formula	symmetry	system	functional	calculated band-gap energy [eV]
ScWN3	Pm, No. 6	with the lattice vectors of YWN3	hybrid DFT (HSE06)	1.40